Sn₂SiGeO₈ (Pmmm, No. 47) by DFT (PBEsol) -> electron effective mass m* 0.22 m0
Sr2PbHfO6 (Fm-3m) by DFT (PBEsol) -> electron effective mass m* 0.32 m0